Simulation summary

- freestanding (110)-oriented HfO₂ thin film 8 cation layers thick, cut from the ferroelectric orthorhombic Pca2_1 phase, polar axis [001], no adsorbates: r2SCAN+rVV10 (remark: not checked against measurements) effective CN in cation plane 1, numbered from the surface inward and averaged over both faces 5.3, effective CN in cation plane 2, numbered from the surface inward and averaged over both faces 6.7, effective CN in cation plane 3, numbered from the surface inward and averaged over both faces 6.9, effective CN in cation plane 4, numbered from the surface inward and averaged over both faces 6.8
- unsupported ultrathin film of rutile-phase GeO₂ (P42/mnm) consisting of 6 cation planes parallel to (101), 2×1 lateral supercell (A = 46 Å²), top and bottom surfaces each carrying 2 H₂O: r2SCAN+rVV10 (remark: not checked against measurements) effective CN in cation plane 1, numbered from the surface inward and averaged over both faces 5.3, effective CN in cation plane 2, numbered from the surface inward and averaged over both faces 6.0, effective CN in cation plane 3, numbered from the surface inward and averaged over both faces 6.0
- unsupported 6-cation-layer ZrO₂ (100) slab cleaved from the antipolar Pbca phase, HF adsorbed on both surfaces at 2 per 27 Å² each, indexed to lattice parameters 10.1, 5.3 and 5.1 Å: r2SCAN+rVV10 (remark: not checked against measurements) effective CN in cation plane 1, numbered from the surface inward and averaged over both faces 6.6, effective CN in cation plane 2, numbered from the surface inward and averaged over both faces 6.8, effective CN in cation plane 3, numbered from the surface inward and averaged over both faces 6.8
- isolated ZnO(0001) slab of 4 cation planes built from the P6_3mc wurtzite phase, 2×2 slab, positive and negative faces covered with OH⁻ and H⁺, respectively, at 2 per 36 Å² each: r2SCAN+rVV10 (remark: not checked against measurements) effective coordination number in cation layer 1, counted from the positively polarized surface 4.3, effective coordination number in cation layer 2, counted from the positively polarized surface 4.0, effective coordination number in cation layer 3, counted from the positively polarized surface 4.0, effective coordination number in cation layer 4, counted from the positively polarized surface 3.8
- freestanding (111)-oriented Hf₀.₅Zr₀.₅O₂ thin film 5 cation layers thick, cut from the ferroelectric orthorhombic Pca2_1 phase, polar axis: c, ordering: alternate Hf and Zr planes, adsorbates per 45 Å²: 2 OH⁻ on positive face, 2 H⁺ on negative face: r2SCAN+rVV10 (remark: not checked against measurements; it may have no barrier to the lower form; only metastable) effective coordination number in cation layer 1, counted from the positively polarized surface 5.9, effective coordination number in cation layer 2, counted from the positively polarized surface 6.8, effective coordination number in cation layer 3, counted from the positively polarized surface 6.8, effective coordination number in cation layer 4, counted from the positively polarized surface 6.6, effective coordination number in cation layer 5, counted from the positively polarized surface 6.0
- free-standing β-Ga₂O₃ (100) slab (C2/m phase) with 6 cation layers, indexed on a 12.2 × 3.0 × 5.8 Å cell, 2×1 cell, with 1 × (O replaced by 2 F) on each face per 35 Å² cell: r2SCAN+rVV10 (remark: not checked against measurements) effective CN in cation plane 1, numbered from the surface inward and averaged over both faces 4.3, effective CN in cation plane 2, numbered from the surface inward and averaged over both faces 4.9, effective CN in cation plane 3, numbered from the surface inward and averaged over both faces 4.9
- substrate-free cubic CeO₂ film (Fm-3m fluorite phase, (110) orientation, 8 cation layers), 1 O removed per 42 Å² of each surface, with 2 F added in place of each: r2SCAN+rVV10 (remark: not checked against measurements) effective CN in cation plane 1, numbered from the surface inward and averaged over both faces 6.0, effective CN in cation plane 2, numbered from the surface inward and averaged over both faces 7.9, effective CN in cation plane 3, numbered from the surface inward and averaged over both faces 8.0, effective CN in cation plane 4, numbered from the surface inward and averaged over both faces 8.0
- freestanding anatase (I41/amd) TiO₂ (001) slab with 6 cation layers, 2×2 lateral supercell (A = 57 Å²), top and bottom surfaces each carrying 6 HF: r2SCAN+rVV10 (remark: not checked against measurements) effective CN in cation plane 1, numbered from the surface inward and averaged over both faces 5.8, effective CN in cation plane 2, numbered from the surface inward and averaged over both faces 5.9, effective CN in cation plane 3, numbered from the surface inward and averaged over both faces 6.0